DFT results

According to DFT-PBEsol, Mg2ZnHgSe4 [Cm] (-2% uniaxial strain along [100]) has a strain-induced change in total energy of 1.986 meV/atom and a uniaxial tensile stress (negative in compression) of -1.188 GPa.
In the lab, In2Ge2O7 (C2/m) at ambient pressure shows a band gap of 4.43 eV. At the mTASK level, In2Ge2O7 [#12] (pressure: 9 GPa) shows a computed E_gap of 4.3 eV.
According to DFT-HSE06, SnC2Si13 [#111] has an electronic density of states near the Fermi level (within about 0.4 eV) of 0.042 states/eV per atom.
At the DFT-HSE06 level, ZrYNO2 [#24] shows a CBM effective mass of 0.55 m0.
According to DFT-HSE06, RhPtAgAl [F-43m] has a softest optical mode frequency at q = 0 (negative if unstable) of 107.1 cm⁻¹.
According to PBE0@PBE, Mo4SeTe7 [#156] (-3.6% biaxial strain parallel to (0001)) has a computed minimum direct band gap of 1.977 eV.
At the r2SCAN-L level, Nb5BaO8 [#83] shows an electronic density of states near the Fermi level (within about 0.4 eV) of 0.182 states/eV per atom.
According to DFT-HSE06, AgScO2 [#194] (keeping the LuAgO2 lattice) has a computed minimum direct band gap of 3.966 eV, a G_VRH of 40.45 GPa, a Young's modulus E in the Hill approximation of 102.8 GPa, an elastic stiffness c11 of 131.4 GPa, an elastic stiffness c12 of 31.89 GPa and an elastic stiffness c13 of 35.27 GPa.